Computed values

crystal, symmetry, theory, density of states within about 0.4 eV of the Fermi energy [states/eV per atom]
SnAgSi2Te4, #10, BEEF-vdW, 0.344